Simulation summary

Pd5 Si1 Sn1 (P4/mmm, #123), (0 0 1) face
functional: r2SCAN
r2SCAN molecular adsorption energy of H2S: -0.66 eV

La3Pd7Ge4 (Immm), (123) surface
functional: r2SCAN
r2SCAN molecular adsorption energy of H2S: -0.73 eV

Ge1 Pd5 Sc1 (P4/mmm, #123), (1 1 2) face
functional: r2SCAN
r2SCAN molecular adsorption energy of H2S: -0.76 eV

Ni5 Ru1 Sc6 (Cmmm, #65), (0 1 0) face
functional: r2SCAN
r2SCAN molecular adsorption energy of H2S: -0.77 eV

Pd5Ga3 (Pbam), (201) surface
functional: r2SCAN
r2SCAN molecular adsorption energy of H2S: -0.64 eV

La1 Ni3 Zn2 (P6/mmm, #191), (10-10) face
functional: r2SCAN
r2SCAN molecular adsorption energy of H2S: -1.02 eV

Ni2B (dinickel boride) (I4/mcm, #140), (2 1 1) face
functional: r2SCAN
r2SCAN molecular adsorption energy of H2S: -0.92 eV

Ca2 In8 Ni1 (P4/mmm, #123), (0 0 1) face
functional: r2SCAN
r2SCAN molecular adsorption energy of H2S: -0.47 eV

Fe4 Ni5 Zn1 (Pmmm, #47), (0 0 1) face
functional: r2SCAN
r2SCAN molecular adsorption energy of H2S: -0.95 eV